Calculated properties

We ran GGA-PBEsol on the tetragonal BaFe₂Se₄(101) surface (space group I4/m) (8.6 Å thick) (remark: not the ground state; doubtful) and found that its electron work function is 4.73 eV.
When the hexagonal MgLaAg₂(101̄0) surface (space group P6₃/mmc) (8.3 Å thick) is calculated with r²SCAN, the electron work function is 3.15 eV.
When the (10-11) surface of corundum-type V2O3 (space group R-3c) (7.9 Å film) is calculated with GGA-PBEsol (remark: doubtful), the electron work function is 4.18 eV. Experimentally, V2O3 (R-3c) has a work function of 4.9 eV (average for clean surface).
We ran r²SCAN on the tetragonal Ti₄NiGe₃(100) surface (space group I4/mcm) (9.7 Å thick) (remark: doubtful) and found that its electron work function is 3.94 eV.
When the monoclinic Pd₄Au₃In₂(100) surface (space group C2/m) (8.3 Å thick) is calculated with r²SCAN, the electron work function is 4.64 eV.
When a (010) film of BaRh2In5 (about 8 Å thick (on the ordered crystal's own axes), with Mg for the outermost In) is calculated with r²SCAN, the electron work function is 3.30 eV.
When the tetragonal LaSb(110) surface (space group P4/mmm) (8.8 Å thick) is calculated with optB86b-vdW, the electron work function is 3.63 eV.
When the orthorhombic V₅Si(010) surface (space group Cmmm) (6.1 Å thick) is calculated with GGA-PBEsol, the electron work function is 5.17 eV.
We ran r²SCAN on the monoclinic Ti₂Te₃(010) surface (space group C2/m) (5.6 Å thick) and found that its electron work function is 4.43 eV.
When the (10-10) surface of Mg2RhSi (space group P63/mmc) (3.6 Å film) is calculated with HISS, the electron work function is 2.79 eV.
We ran GGA-PBEsol on the tetragonal CoNi₄(110) surface (space group I4/m) (3.9 Å thick) and found that its electron work function is 4.59 eV.
We ran HSE on the cubic Rh₂NiGe(110) surface (space group Fm3̄m) (8.3 Å thick) and found that its electron work function is 4.63 eV.
When the tetragonal Pt₄Ag₅(110) surface (space group I4/mmm) (12.0 Å thick) is calculated with r2SCAN+SOC, the electron work function is 5.28 eV.
We ran MS-B86bl on the hexagonal RhAl₆Ge₂(101̄0) surface (space group P6̄2m) (5.8 Å thick) and found that its electron work function is 3.96 eV.
When the tetragonal Hf₄NiSn(101) surface (space group P4/mcc) (4.2 Å thick) is calculated with GGA-PBEsol, the electron work function is 4.09 eV.
When a (10-10) film of Pd4Cu3Ga2 (about 7 Å thick (on the ordered crystal's own axes)) is calculated with HSE, the electron work function is 4.38 eV.
We ran r²SCAN on the monoclinic Mg₂IrZn₂(001) surface (space group C2/c) (9.9 Å thick) and found that its electron work function is 3.97 eV.
When the orthorhombic AuGa(110) surface (space group Pnma) (4.7 Å thick) is calculated with HSE, the electron work function is 4.47 eV.
When the (100) surface of CePd2Si2 (space group I4/mmm) (4.1 Å film) is calculated with r²SCAN, the electron work function is 4.13 eV.
When the (101) surface of η-Mn3N2 (space group I4/mmm) (5.4 Å film) is calculated with GGA-PBEsol (remark: not the ground state; doubtful), the electron work function is 4.34 eV.
We ran r2SCAN+D3(BJ)-ATM on the D019 Ti₃Al(101̄1) surface (16.8 Å thick) and found that its electron work function is 3.99 eV.
We ran GGA-PBEsol on the (10-10) surface of La3ZnIn2 (space group P-3m1) (9.4 Å film) and found that its electron work function is 3.23 eV.
We ran r2SCAN+D3(BJ) on a free-standing 2D crystal of rhombohedral MgPt₃O₈ (space group R3̄m) (1L nanosheet) and found that its electron work function is 7.60 eV.
We ran r²SCAN on the (0001) surface of BaMg3 (space group P63/mmc) (8.0 Å film) and found that its electron work function is 2.42 eV.
When a (110) film of Pd8Te (about 12 Å thick) is calculated with HISS (remark: doubtful: this k-mesh is coarse for a metal), the electron work function is 5.05 eV.
We ran r²SCAN on the monoclinic PtSn₂(001) surface (space group P2₁/c) (12.0 Å thick) and found that its electron work function is 4.37 eV.
We ran DFT-LDA on a bromine dopant on a selenium site in a sheet of ordered GeSe₀.₅Te₀.₅ (in-plane strain εxx = εyy = +0.75%, 25% Br) (remark: doubtful) and found that its electron work function is 3.65 eV.
When the rhombohedral Hf₂GaN(112̄0) surface (space group R3m) (6.3 Å thick) is calculated with GGA-PBEsol, the electron work function is 3.36 eV.
When a free-standing 2D crystal of tetragonal Ta₅Te₂ (space group I4/mmm) (2 layers thick) is calculated with rVV10, the electron work function is 4.03 eV.
We ran MS-PBEl on the (10-10) surface of Y3Ag3Si2Ge (space group P-62m) (12.1 Å film) and found that its electron work function is 2.67 eV.
When the rhombohedral Ta₂W₂Mo(112̄0) surface (space group R3̄m) (9.0 Å thick) is calculated with HSE, the electron work function is 4.81 eV.
We ran r²SCAN on the orthorhombic LiO₃(010) surface (space group Imm2) (7.5 Å thick) and found that its electron work function is 6.48 eV.